Computed values

Crystal  Space group  System  Method  Remark  Result
rhombohedral Ni4Ga3Ge  #146  -  MACE-MPA-0 (machine-learned potential)  -  Hill shear modulus 59.79 GPa; Hill Young's modulus EH 158.3 GPa; elastic stiffness constant C11 225.7 GPa; elastic stiffness constant C12 108.1 GPa; elastic stiffness constant C13 111.7 GPa; elastic stiffness constant C33 231.7 GPa
rhombohedral YAlB2O6  #148  -  r2SCAN  -  Hill shear modulus 87.89 GPa; Hill Young's modulus EH 227.3 GPa; elastic stiffness constant C11 387.4 GPa; elastic stiffness constant C12 131.2 GPa; elastic stiffness constant C13 110.3 GPa
rhombohedral Na2InBiI6  #146  -  PET-OMat-S (machine-learned potential)  -  Hill shear modulus 4.39 GPa; Hill Young's modulus EH 11.77 GPa; elastic stiffness constant C11 17.34 GPa; elastic stiffness constant C12 9.29 GPa; elastic stiffness constant C13 9.81 GPa; elastic stiffness constant C33 17.90 GPa
monoclinic AuS  #12  -  r2SCAN+D3(BJ)  -  Hill shear modulus 12.81 GPa; Hill Young's modulus EH 33.95 GPa; structural energy difference relative to the P21/c form -29.72 meV atom⁻¹; Poisson's ratio from the Hill-averaged bulk and shear moduli 0.326
cubic CsAsCl6  #216  -  PET-OMat-S (machine-learned potential)  -  Hill shear modulus 1.39 GPa; Hill Young's modulus EH 3.79 GPa; elastic stiffness constant C11 5.47 GPa; elastic stiffness constant C12 4.07 GPa; elastic stiffness constant C44 2.21 GPa; Poisson's ratio from the Hill-averaged bulk and shear moduli 0.361
BaSrSbBr  R3m  -  rev-vdW-DF2  -  Hill shear modulus 13.62 GPa; Hill Young's modulus EH 34.26 GPa; elastic stiffness constant C11 45.66 GPa; elastic stiffness constant C12 15.80 GPa; elastic stiffness constant C13 16.13 GPa
rhombohedral Mg7S3Te4  #160  -  SevenNet-0 (machine-learned potential)  -  Hill shear modulus 14.92 GPa; Hill Young's modulus EH 39.79 GPa; elastic stiffness constant C11 67.43 GPa; elastic stiffness constant C12 32.08 GPa; elastic stiffness constant C13 25.48 GPa; elastic stiffness constant C33 58.75 GPa
cubic HfPdPb  #216  -  MACE-MPA-0 (machine-learned potential)  -  Hill shear modulus 40.34 GPa; Hill Young's modulus EH 107.5 GPa; elastic stiffness constant C11 150.9 GPa; elastic stiffness constant C12 84.21 GPa; elastic stiffness constant C44 45.82 GPa; Poisson's ratio from the Hill-averaged bulk and shear moduli 0.332
SrPtPb  P213  -  PET-OMat-S (machine-learned potential)  -  Hill shear modulus 14.04 GPa; Hill Young's modulus EH 37.87 GPa; elastic stiffness constant C11 66.88 GPa; elastic stiffness constant C12 29.10 GPa; elastic stiffness constant C44 11.49 GPa; Poisson's ratio from the Hill-averaged bulk and shear moduli 0.349
trigonal CaTlO6I  #149  -  MACE-MPA-0 (machine-learned potential)  -  Hill shear modulus 29.87 GPa; Hill Young's modulus EH 78.93 GPa; elastic stiffness constant C11 163.9 GPa; elastic stiffness constant C12 99.77 GPa; elastic stiffness constant C13 37.12 GPa; elastic stiffness constant C33 74.18 GPa
orthorhombic RhSn2  #62  -  MACE-MPA-0 (machine-learned potential)  -  Hill shear modulus 27.42 GPa; Hill Young's modulus EH 74.97 GPa; structural energy difference relative to the Fddd form 61.34 meV atom⁻¹; Poisson's ratio from the Hill-averaged bulk and shear moduli 0.367; isotropic aggregate VP 3.767 km/s; isotropic aggregate VS 1.728 km/s
tetragonal Ba2Fe2OSe2Cl2  #139  -  CHGNet 0.3.0 (machine-learned potential)  -  Hill shear modulus 15.95 GPa; Hill Young's modulus EH 43.86 GPa; elastic stiffness constant C11 83.08 GPa; elastic stiffness constant C12 66.76 GPa; elastic stiffness constant C13 41.67 GPa; elastic stiffness constant C33 69.69 GPa
cubic Ca2NbIrO6  #225  -  r2SCAN  -  Hill shear modulus 47.42 GPa; Hill Young's modulus EH 131.9 GPa; elastic stiffness constant C11 393.9 GPa; elastic stiffness constant C12 103.9 GPa; elastic stiffness constant C44 17.18 GPa
hexagonal AgCo7  #187  -  SevenNet-l3i5 (machine-learned potential)  -  Hill shear modulus 44.42 GPa; Hill Young's modulus EH 123.2 GPa; elastic stiffness constant C11 235.5 GPa; elastic stiffness constant C12 179.7 GPa; elastic stiffness constant C13 119.1 GPa; elastic stiffness constant C33 334.1 GPa
tetragonal ordered Cd0.25Zn0.75S  #121  -  PET-OMat-S (machine-learned potential)  -  Hill shear modulus 29.31 GPa; Hill Young's modulus EH 76.38 GPa; elastic stiffness constant C11 89.13 GPa; elastic stiffness constant C12 52.97 GPa; elastic stiffness constant C13 52.27 GPa; elastic stiffness constant C33 88.36 GPa
rhombohedral ordered Cs1.5K1.5P  #166  -  MACE-MPA-0 (machine-learned potential)  -  Hill shear modulus 2.31 GPa; Hill Young's modulus EH 6.32 GPa; elastic stiffness constant C11 7.86 GPa; elastic stiffness constant C12 6.62 GPa; elastic stiffness constant C13 6.91 GPa; elastic stiffness constant C33 24.86 GPa
orthorhombic B5NPAs3  #44  -  MACE-MPA-0 (machine-learned potential)  -  Hill shear modulus 69.39 GPa; Hill Young's modulus EH 180.9 GPa; Poisson's ratio from the Hill-averaged bulk and shear moduli 0.304; Vickers hardness predicted by an empirical model 10.48 GPa; isotropic aggregate VP 7.388 km/s; isotropic aggregate VS 3.922 km/s
orthorhombic ordered In0.8Al0.2P0.4Sb0.6  #44  -  PBEsol  -  Hill shear modulus 24.80 GPa; Hill Young's modulus EH 64.29 GPa; Poisson's ratio from the Hill-averaged bulk and shear moduli 0.296; Vickers hardness predicted by an empirical model 3.744 GPa; isotropic aggregate VP 4.083 km/s; isotropic aggregate VS 2.197 km/s
tetragonal Ti4CoAg  #123  -  MACE-MPA-0 (machine-learned potential)  -  Hill shear modulus 52.65 GPa; Hill Young's modulus EH 140.6 GPa; elastic stiffness constant C11 230.4 GPa; elastic stiffness constant C12 88.17 GPa; elastic stiffness constant C13 113.7 GPa; elastic stiffness constant C33 190.1 GPa
trigonal ordered Ga0.25Al0.75Sb0.25As0.75  #156  -  PBEsol  -  Hill shear modulus 33.77 GPa; Hill Young's modulus EH 86.29 GPa; elastic stiffness constant C11 112.3 GPa; elastic stiffness constant C12 45.89 GPa; elastic stiffness constant C13 32.35 GPa; elastic stiffness constant C33 136.4 GPa
monoclinic FeAg2CuO4  #10  -  PET-OMat-S (machine-learned potential)  doubtful: it relaxed to a cell whose proportions differ from the given one's by over 8%  Hill shear modulus 35.39 GPa; Hill Young's modulus EH 96.78 GPa; Poisson's ratio from the Hill-averaged bulk and shear moduli 0.367; isotropic aggregate VP 5.045 km/s; isotropic aggregate VS 2.309 km/s; Debye characteristic temperature from elastic data 334.0 K
cubic ScB3N4  #215  -  SG4  -  Hill shear modulus 67.25 GPa; Hill Young's modulus EH 186.5 GPa; elastic stiffness constant C11 402.1 GPa; elastic stiffness constant C12 211.5 GPa; elastic stiffness constant C44 53.10 GPa
BaAl2TiO6  R-3  -  MACE-MPA-0+D3(BJ) (machine-learned potential)  -  Hill shear modulus 45.42 GPa; Hill Young's modulus EH 119.8 GPa; elastic stiffness constant C11 253.8 GPa; elastic stiffness constant C12 79.69 GPa; elastic stiffness constant C13 43.76 GPa; elastic stiffness constant C33 177.4 GPa
monoclinic BeSnPSb  #9  -  PBEsol  -  Hill shear modulus 39.45 GPa; Hill Young's modulus EH 98.02 GPa; Poisson's ratio from the Hill-averaged bulk and shear moduli 0.242; isotropic aggregate VP 4.804 km/s; isotropic aggregate VS 2.801 km/s; Debye characteristic temperature from elastic data 324.6 K
monoclinic Sc3GaO  #15  -  MACE-MPA-0 (machine-learned potential)  -  Hill shear modulus 33.40 GPa; Hill Young's modulus EH 88.86 GPa; structural energy difference relative to the Pm-3m form 101.5 meV atom⁻¹; Poisson's ratio from the Hill-averaged bulk and shear moduli 0.330; isotropic aggregate VP 5.681 km/s; isotropic aggregate VS 2.860 km/s
trigonal Sr5PbSe6  #162  keeping the Sr5PbTe6 lattice  r2SCAN  -  Hill shear modulus 15.48 GPa; Hill Young's modulus EH 35.66 GPa; elastic stiffness constant C11 41.34 GPa; elastic stiffness constant C12 8.75 GPa; elastic stiffness constant C13 -1.68 GPa
B1 PuSb  -  -  MACE-MPA-0 (machine-learned potential)  -  Hill shear modulus 24.20 GPa; Hill Young's modulus EH 62.10 GPa; elastic stiffness constant C11 132.7 GPa; elastic stiffness constant C12 5.19 GPa; elastic stiffness constant C44 10.93 GPa; Poisson's ratio from the Hill-averaged bulk and shear moduli 0.283
cubic GaSe  #225  -  PET-MAD-S 1.6 (machine-learned potential)  -  Hill shear modulus 26.51 GPa; Hill Young's modulus EH 69.86 GPa; elastic stiffness constant C11 98.71 GPa; elastic stiffness constant C12 46.56 GPa; elastic stiffness constant C44 26.80 GPa; Poisson's ratio from the Hill-averaged bulk and shear moduli 0.318
tetragonal RbMgAgTe2  #119  -  PBEsol  -  Hill shear modulus 10.94 GPa; Hill Young's modulus EH 28.41 GPa; elastic stiffness constant C11 53.86 GPa; elastic stiffness constant C12 9.07 GPa; elastic stiffness constant C13 12.88 GPa
MnAlSbS  R3m  -  PET-OMat-S (machine-learned potential)  not the ground state  Hill shear modulus 20.75 GPa; Hill Young's modulus EH 54.40 GPa; elastic stiffness constant C11 86.25 GPa; elastic stiffness constant C12 36.47 GPa; elastic stiffness constant C13 26.27 GPa; elastic stiffness constant C33 81.82 GPa
MgHg2ZnTe4  P-4m2  on the lattice of CdHg2ZnTe4  PET-MAD-S 1.6+D3(BJ) (machine-learned potential)  -  Hill shear modulus 15.17 GPa; Hill Young's modulus EH 40.48 GPa; elastic stiffness constant C11 64.45 GPa; elastic stiffness constant C12 21.65 GPa; elastic stiffness constant C13 34.87 GPa; elastic stiffness constant C33 54.53 GPa
tetragonal Co8Pt  #139  keeping the Co8Ni lattice  MACE-MPA-0 (machine-learned potential)  -  Hill shear modulus 136.8 GPa; Hill Young's modulus EH 357.0 GPa; elastic stiffness constant C11 518.9 GPa; elastic stiffness constant C12 159.5 GPa; elastic stiffness constant C13 243.2 GPa; elastic stiffness constant C33 421.3 GPa